cubic GaAs, antisite Ga on the As sublattice neighboring antisite Ga on the As sublattice, charge -1, spin 1/2, about C1 symmetry, nucleus: As with 4 Ga at 2.44 to 2.47 Å, 3.93 Å from the atom with the most spin
functional: r2SCAN on HSE06 geometries
remark: sensitive to the k-mesh; the isotropic part lacks core polarization; in a test radical the isotropic part was over 25% off the all-electron value
⁷⁵As isotropic hyperfine coupling constant a_iso: 67.4 MHz
b(⁷⁵As) (anisotropic hf term, A∥ = a + 2b): 26.8 MHz

rutile TiO2 (P42/mnm), Cr on Ti's site, charge 0, spin 1, about C2 symmetry, nucleus: O with 1 Cr at 1.76 Å and 2 Ti at 2.09 Å, 1.76 Å from the atom with the most spin
functional: DD-PBE0 on HSE06 geometries
¹⁷O isotropic hyperfine coupling constant: 6.61 MHz
uniaxial hyperfine constant b of the oxygen-17 nucleus (A∥ = a + 2b): 8.81 MHz
quadrupolar coupling constant χ of oxygen-17: 2.54 MHz
∫(ρ↑ − ρ↓) dV over the atom's Voronoi cell: -0.078 electrons

corundum (Al2O3), Si substituting for Al neighboring the H interstitial, total spin moment of 1 μB in the +1 charge state and 0 μB in the 0 charge state, with a metastable structure in the +1 charge state
functional: HSE06
remark: one charge is never the lowest (negative U); such values missed their lab check
free-to-bound emission linewidth at 0 K (hole capture in charge state 0): 0.85 eV

Si(111) with each topmost Si atom capped by a single OH group, band of the torsion of OH bonded to Si (mixed with the motion of the slab's own bonds; 5 modes per cell) at the reacting site before the step O-H* + HfCl4 → O-HfCl3* + HCl, 1.2 nm² supercell
functional: PBEsol
remark: not checked against measurements; an idealized termination; less sure, as it couples to atoms that were held
out-of-plane IR intensity per cell: 0.0 km/mol

V_O–H complex near the a-HfO2/a-SiO2 interface, 2.7 angstroms inside the HfO2 (amorphous) from interface 1
functional: HISS
remark: one site in one model; a metastable level in HSE06; the glass itself may hold the carrier; the same calculation in HSE06 missed its lab check
(+1/0) charge transition level above the VBM of amorphous HfO2: 5.80 eV

amorphous In-Ga-Zn oxide (In:Ga:Zn = 1:1:2), O atom (bonded to 1 Ga and 3 Zn; 3.00 Å from the defect) at an O vacancy holding one H (charge -1; as H on metal; the missing O was bonded to 1 In, 1 Ga and 2 Zn; nearest metals In at 2.0 Å, Zn at 2.0 Å, Zn at 2.1 Å, Ga at 2.2 Å and Zn at 3.4 Å)
functional: r2SCAN
remark: such values missed their lab check; a learned potential made the glass; metals trap two of the electrons, and in HSE06 such forms are almost never as stable as charge +1
oxygen-17 quadrupolar coupling C_Q: 3.40 MHz
electric field gradient asymmetry parameter: 0.59

α-cristobalite SiO2(101) with 4.9 single silanols per nm², reaction Al-O-H* + GaMe3 → Al-O-GaMe2* + CH4 (next cycle's ligand exchange; following O-H* + AlMe3 → O-AlMe2* + CH4 and then O-AlMe2* + H2O → O-AlMe(OH)* + CH4 and then O-AlMe(OH)* + H2O → O-Al(OH)2* + CH4; the grafted Al is bonded to one O and one OH of the surface), 1.63 nm² cell
functional: transition-state theory on RPBE//r2SCAN+rVV10
remark: r2SCAN+rVV10 missed its lab check on barriers; the reference surface relaxed to a lower form; the starting fragment isn't quite the equation's
log10 of the reaction rate per free site (s⁻¹) from the gas phase at 1 Torr and 400 °C: -0.2
base-10 logarithm of the forward reaction rate constant (s⁻¹) from the adsorbed complex at 100 °C: 10.7
base-10 logarithm of the forward reaction rate constant (s⁻¹) from the adsorbed complex at 200 °C: 11.3

ferroelectric orthorhombic HfO2, Ti substituting for Hf neighboring the H interstitial, charge 0, spin 1/2, about C1 symmetry, nucleus: Ti with 7 O at 2.08 to 2.34 Å and 1 H at 2.30 Å, part of the defect and with the most spin
functional: PBEsol on HSE06 geometries
remark: the electron may be partly the host's own
∫(ρ↑ − ρ↓) dV over the atom's Voronoi cell: 0.849 electrons

perovskite-phase SrZrO3 with Si occupying 1 of the Zr sites in 8 formula units, zero-stress R-3 structure, a_pc ≤ b_pc ≤ c_pc, single domain, fixed strain, T = 0 K
functional: r2SCAN+rVV10 with PBEsol's Born charges and ε∞
remark: not checked against measurements
secant permittivity along c between ±1 MV/cm: 44.3
P_ind along c (E = 1 MV/cm): 3.84 μC/cm²
c-axis energy storage density (ESD) at 1 MV/cm: 1.90 J/cm³

N interstitial near the amorphous Al2O3/amorphous InGa3Zn2O8 interface, 0.7 Å into the amorphous InGa3Zn2O8 from interface 2, bonded to 1 In + 2 O at charge +3, bonded to 1 Ga + 1 O + 2 Zn at charge -1
functional: HSE06
remark: one site in one model; includes a wider rearrangement of the stack; not converged with the cell's size; this method missed its lab check
disproportionation energy U_eff for 2 D^q → D^(q+1) + D^(q−1), q = +2: 0.48 eV

Cu2O (Pn-3m), N on O's site, net spin 2 μB at charge +1 and 1 μB at charge 0
functional: HISS
remark: such values missed their lab check
free-to-bound emission linewidth at 0 K (electron capture in charge state +1): 0.13 eV

C-type Sc2O3, In hopping between interstitial positions, path: the lowest for long-range travel, charge +3
functional: r2SCAN
remark: a rival form or path lies close; not checked against measurements
lowest principal value of the elastic dipole difference, saddle point minus orientation-averaged ground state (positive = expansive): 5.6 eV
intermediate principal value of the saddle-point elastic dipole tensor relative to the orientation-averaged ground state (positive = expansive): 8.6 eV
largest eigenvalue of ΔP_ij = P_ij(saddle) − ⟨P_ij(ground state)⟩ averaged over orientations (positive for lattice expansion): 11.5 eV

Cr adatom on a free-standing 1H-MoS2 monolayer with a single top-side S vacancy, biaxially stretched by 6%
functional: HSE06+rVV10 on r2SCAN+rVV10 geometries
remark: the same calculation in r2SCAN+rVV10 missed its lab check
depth of the deepest binding site below the free-atom energy (positive if bound): 3.00 eV
E_TS − E_free atom for penetration through the sheet: -2.16 eV
energy change from an adatom on the pristine sheet to the most stable site: -0.70 eV
energy relative to an adatom on the pristine sheet at the transition state for passing through: 0.15 eV

reaction Ru(CH3)Cp(CO)2* → Ru(CH3)(CO)2* + (Cp)* on Ru(0001) precovered with 10.1 O per nm², 1.59 nm² surface supercell
functional: RPBE//rev-vdW-DF2
remark: DFT didn't follow the whole path; the clean surface's value is doubtful; it binds differently on the clean surface
TS energy shift, covered minus clean surface, gas-referenced: 2.48 eV

(10-10) face of AlN whose topmost Al atoms each carry one OH and whose topmost N atoms each carry one H, band of the Al-O stretch of OH bonded to Al and Mo (one mode per cell) at the reacting site after the step O-H* + MoO2Cl2 → O-MoO2Cl* + HCl, 0.9 nm² supercell
functional: r2SCAN+rVV10
remark: the product may have lower forms
avg. bond length (stretching bonds): 1.751 angstrom
Cartesian interatomic force constant along the bond: 17.0 eV/Å²

aqueous etching of the B–O linkage of the cluster BF2-OSi(OH)3, modelling borosilicate glass, by HF in combination with H3PO4, 3 additional explicit water molecules, 1 M preassociated etchant, associative pathway
functional: ωB97M-V/C-PCM//B3LYP-D4
remark: this method missed its lab check; rough, as its top isn't a saddle
maximum Gibbs energy rise from the reactants or any minimum to a later transition state at 25 °C: 83.2 kJ mol⁻¹
per-bond log10 TST rate (rate in s⁻¹) for 1 M preassociated etchant at T = 25 °C: -1.8

non-crystalline In–Ga–Zn oxide with [In]:[Ga]:[Zn] = 3:1:1, O atom (bonded to 1 In, 1 Ga and 1 Zn; 2.87 Å from the defect) at an O vacancy holding one H (charge +1; as H on metal; the missing O was bonded to 3 In; nearest metals In at 2.0 Å, In at 2.1 Å, In at 2.3 Å, Zn at 2.8 Å and Ga at 3.3 Å)
functional: r2SCAN
remark: such values missed their lab check; a learned potential made the glass; includes a lasting rearrangement of the glass; the sign means little, as η is near 1
oxygen-17 quadrupolar coupling C_Q: 4.96 MHz
electric field gradient asymmetry parameter: 0.98

CaF2 (Fm-3m), Pb on Ca's site
functional: r2SCAN with HSE06 band edges
remark: a further charge may be stable
maximum stable charge state: 2 e

MoSi2 (I4/mmm), S interstitial, sulfur in its most stable position, adjacent to 3 Si and 3 Mo, with off-site displacement of host Si
functional: r2SCAN
shortest S-Si interatomic distance: 2.06 angstrom
shortest S-Mo interatomic distance: 2.34 angstrom
d(S–V_Si) with the vacancy at the nearest ideal Si site: 0.70 angstrom

monoclinic ZrO2 (P2_1/c), La substituting for Zr neighboring Ti substituting for Zr, minimum-energy configuration at every charge state
functional: HSE06
remark: not checked against measurements
relaxation volume at charge -2, Fermi level at the top of the valence band: 12.1 Å3
trace of the relaxation volume tensor for q = -2, E_F at the CBM: 13.2 Å3

ferroelectric TaLiO3, Pd substituting for Li
functional: r2SCAN
nearest-neighbour Pd–O distance, charge state +3: 1.99 angstrom
off-center distance of the Pd dopant, charge state +3: 0.28 angstrom
nearest-neighbour Pd–O distance, charge state +2: 2.04 angstrom
off-center distance of the Pd dopant, charge state +2: 0.22 angstrom
nearest-neighbour Pd–O distance, charge state +1: 2.17 angstrom
off-center distance of the Pd dopant, charge state +1: 0.12 angstrom

Si2N2O on Si(001), N atom (bonded to 4 Si at 1.84 to 1.88 Å; 1.8 Å from the defect's centre; 2.9 Å into the amorphous Si2N2O from the interface) at a Si dangling bond (backed by two N and one O) (charge +1; 3.6 Å into the amorphous Si2N2O from the interface) in a stack
functional: r2SCAN ΔSCF on HSE06 geometries
remark: atoms' shifts narrowly missed their lab check; one small model of the interface
XPS binding-energy shift of N 1s from the same atom's defect-free value: 1.98 eV

non-crystalline In–Ga–Zn oxide with [In]:[Ga]:[Zn] = 1:4:1, O atom (bonded to 3 Ga; 2.90 Å from the defect) at interstitial H (charge -1; as a hydroxyl; nearest metals Ga at 2.4 Å, Ga at 2.5 Å, Ga at 2.6 Å, Ga at 3.0 Å and In at 3.1 Å)
functional: r2SCAN
remark: such values missed their lab check; a learned potential made the glass; metals trap two of the electrons, and in HSE06 such forms are almost never as stable as charge +1
oxygen-17 quadrupolar coupling C_Q: 4.97 MHz
electric field gradient asymmetry parameter: 0.48

La2Si2O7 (amorphous), reaction La-O + NH3 → La-NH2 + H-O of one molecule with one La-O bond, lowest among the bonds of this kind examined
functional: PBE0-D3(BJ) on r2SCAN+rVV10 geometries
remark: barely checked against measurements; a learned potential made the glass; probably about 0.2 eV too low, to judge by coupled cluster on molecules; the search is unsure in glasses with a metal; the attacked bond doesn't fully break
reaction barrier measured from the free molecule and the empty glass: -0.04 eV

non-crystalline In–Ga–Zn oxide with [In]:[Ga]:[Zn] = 2:1:2, O atom (bonded to 1 In, 1 Ga and 2 Zn; 2.61 Å from the defect) at an O vacancy holding one H (charge -1; as H on metal; the missing O was bonded to 2 In and 2 Zn; nearest metals In at 2.0 Å, Zn at 2.0 Å, In at 2.1 Å, Zn at 2.3 Å and Ga at 3.4 Å)
functional: r2SCAN
remark: such values missed their lab check; a learned potential made the glass; it may ionize in a larger cell; metals trap two of the electrons, and in HSE06 such forms are almost never as stable as charge +1
oxygen-17 quadrupolar coupling C_Q: -2.99 MHz
electric field gradient asymmetry parameter: 0.57

silicon-rich hydrogenated amorphous silicon nitride (SiN:H) with 13% H (modelled as Si52N56H16), reaction Si-H + H2 → Si-H + H2 of one molecule with one Si-H bond, at one 1.5 Å bond picked for a low transition state, with the attacked Si bonded to 1 H, 1 N and 2 Si, and the leaving H to 1 Si
functional: r2SCAN+rVV10
remark: the glass is a bond-switching model; a higher saddle may lie on the way
transition-state ΔZPE with respect to the free molecule and the bare glass: 0.07 eV

BN (F-43m), Ni on B's site, net spin 2 μB at charge -1 and 1 μB at charge -2
functional: HISS
remark: this method missed its lab check
transition level ε(-1/-2) measured from the VBM: 5.62 eV
transition level ε(-1/-2) measured down from the CBM: 1.03 eV

bare Pt(111), ordered monolayer of the phosphonic acid C11H25O4P (R-PO(OH)2 → RPO3H* + ½ H2, R = 11-hydroxyundecyl), 4.28 molecules per nm², 2 per cell
functional: BEEF-vdW on rev-vdW-DF2 geometries
remark: this kind of calculation missed its lab check; such changes were mostly too negative
work function difference (coated minus uncoated): -0.61 eV

Mo(110) with no preadsorbed species, band of the rock of CH3 bonded to Ga and Mo (the higher in wavenumber of 2 such; one mode per cell) at the reacting site after the step GaMe3 → GaMe2* + Me*, 1.1 nm² supercell
functional: PBEsol
remark: such values missed their lab check in r2SCAN+rVV10; the product may have lower forms
harmonic vibrational wavenumber ν̃: 646 cm-1

NbAs (I4_1md), freestanding (100) thin film (t = 1.73 nm), thickness of 10 atomic planes
functional: RPBE on rescaled r2SCAN geometries
remark: functionals differ widely on its moments
N(E_F): 0.407 states/(eV atom)

Cl-decorated •Si≡Si_3 center in the near-interface region of an Al2O3/Si(001) stack, d = 0.6 Å into Si, interface 2: lower Si(001)/Al2O3
functional: HSE06
remark: one site in one model
net spin polarization N↑ − N↓ in charge state 0: 0.00 Bohr magnetons
closest-neighbor bond length of the Cl atom, to Si, charge state 0: 2.087 angstrom
intrinsic atomic orbital (IAO) partial charge of Cl in charge state 0: -0.23 e

N out-diffusion at the Si/Ti-terminated (131) face of C54-type TiSi2, axes a < b < c, the most weakly bound atom of an adsorbed layer of 9.5 N atoms/nm² (7 per cell), with the others left on the surface, from its most stable site up to 2.15 Å deep to that on the surface
functional: BEEF-vdW on rescaled rev-vdW-DF2 geometries
remark: not checked against measurements; the layer reconstructs the surface, and other reconstructions may be lower; a lower route may have been missed
overall activation barrier E_a (not ZPE-corrected): 2.09 eV